Simulation summary

## Zn4AlVO8 (P2/m)
RPBE results
formation energy: -1.77 eV per atom

## Nb2MgCaP4 (#123)
GGA-PBE results
formation energy: -0.62 eV per atom

## molybdenum mononitride (#194)
PBE+D2 results
remark: doubtful: it includes the strain energy of another functional's geometry
formation energy: -0.53 eV per atom
experiment: MoN (phase not stated): formation enthalpy -17 kcal/mol

## TlNaTiF6 (F-43m)
rSCAN results
remark: doubtful: it includes the strain energy of another functional's geometry
formation energy: -3.20 eV per atom

## magnesium silicon nitride (#166)
revPBE results
formation energy: -0.74 eV per atom

## Ag3Se2 (#113)
LAK results
remark: doubtful: it includes the strain energy of another functional's geometry
formation energy: -0.08 eV per atom

## TiZr2Pb3O9 (#6)
r2SCAN+rVV10 results
remark: doubtful: it includes the strain energy of another functional's geometry
formation energy: -2.74 eV per atom

## AgTa2 (#164)
rSCAN results
remark: doubtful: it includes the strain energy of another functional's geometry
formation energy: 0.40 eV per atom

## Ni2AuSn (P4/mmm)
r²SCAN results
formation energy: -0.04 eV per atom

## HfZr2O6 (#139)
SCAN results
remark: doubtful: it includes the strain energy of another functional's geometry
formation energy: -3.81 eV per atom

## Lu2PdGa8 (P4/mmm)
r²SCAN results
formation energy: -0.51 eV per atom

## η2-AlCu (C2/m)
SevenNet-0 (machine-learned potential) results
formation energy: -0.23 eV per atom
experiment: formation enthalpy -9.8 kcal/mol (298 K)

## TaPt2Se6 (C2/m)
rev-vdW-DF2 results
formation energy: -0.43 eV per atom

## Nb6TaN7 (#166)
PET-MAD-S 1.6 (machine-learned potential) results
formation energy: -1.12 eV per atom

## KCrP2S7 (C2)
r²SCAN results
remark: doubtful: it includes the strain energy of another functional's geometry
formation energy: -0.74 eV per atom

## TiZrO4 (P-4m2)
GGA-PBE results
formation energy: -3.12 eV per atom
experiment: TiZrO4 (Pbcn): formation enthalpy -2024.1 kJ/mol (298 K)